First-principles data

Formula	Space group	Theory	Voigt–Reuss–Hill shear modulus [GPa]	E_VRH [GPa]	Elastic modulus C11 [GPa]	Elastic modulus C12 [GPa]	Elastic modulus C13 [GPa]	Elastic modulus C33 [GPa]
Mg₃La₃Ir₂Au	P6̄2m	PET-OMAD-S (machine-learned potential)	27.12	72.54	103.1	48.87	63.89	116.0